| crystal | theory | remark | adsorption energy relative to the free atom (negative = bound) [eV] |
|---|---|---|---|
| a single Ir adatom on monolayer WS2 | r²SCAN+rVV10 | this method missed its lab check on metal adatoms | -2.802 |
| single Cu adatom on the Al(111) surface alloy with 25 at.% Mg in the outermost layer | GGA-PBEsol | the same calculation in r2SCAN+rVV10 missed its lab check on metal adatoms; the added element's arrangement is assumed | -3.311 |
| single Sb adatom on the Os(0001) surface | GGA-PBEsol | not checked against measurements | -4.987 |
| one Al adatom on strained Cu(100) (ε_xx = ε_yy = +1.5%) | RPBE | the same calculation in r2SCAN+rVV10 missed its lab check on metal adatoms | -3.057 |